PBEsol predicts that InN3Y2 (space group #164) (on the lattice of Sc2InN3) has an elastic constant C33 of 478.1 GPa, an elastic constant C44 of 164.1 GPa, a Poisson's ratio (Hill average) of 0.300, a longitudinal speed of sound in a polycrystal of 8.188 km/s, a transverse speed of sound in a polycrystal of 4.379 km/s and an elastic Debye temperature of 642.3 K.
PBEsol predicts that CsBiF4 (space group R-3m) (+2.25% shear strain between [0001] and [1-100]) has a calculated smallest direct gap of 4.516 eV.
r²SCAN predicts that AlGaN5Sc3 (space group #107) (+1.5% biaxial strain in the (001) plane) has a strain normal to the (001) plane of -1.037 %.
r²SCAN gives CoRuSi4 (space group #166) a lattice constant a of 3.716 Å, a lattice constant c of 20.56 Å, a density of 5.517 g/cm³, a mean distance to the nearest neighbour of 2.304 Å, a shortest distance from Ru to its first shell of neighbours of 2.448 Å and a longest distance from Ru to its first shell of neighbours of 2.556 Å.
PBE gives LuCu4Al8 (space group I4/mmm) (-0.5% biaxial strain in the (001) plane) a calculated band gap of 0.00 eV.
HSE06 gives ordered Si0.25Ge0.75 (space group #187) a calculated band gap of 0.73 eV.
LDA predicts that STi (space group #194) has a density of states within about 0.2 eV of the Fermi level of 0.566 states/eV per atom.
PBEsol predicts that Ga5InN6 (space group #156) has a volume of 12.0 Å³ per atom.